DFT results

Q: What does r²SCAN ΔSCF on r²SCAN+rVV10 geometries give for a surface Hf atom (bonded to 4 O and 2 F, and to F of the adsorbate; 1.1 Å below the adsorbate-free surface's top heavy atom) beside reacted hexafluoroacetylacetone (enol) (split into C5HF6O2 (on Hf) and H (on O)) on F-terminated monoclinic HfO2(001) (7.6 bridging F/nm²) (adsorbed at an areal density of 0.95/nm²) (remark: its lab check passed, but had no case like this; one of several forms of this termination; the surface is metastable, as it has a lower form; its calibration, in a metal, may not carry over; other products may be lower; less sure for a transition metal in a compound)?
A: The core-level Hf 4f7/2 binding energy (from the vacuum level of the adsorbate-free surface, calibrated to one measured line) is 22.73 eV.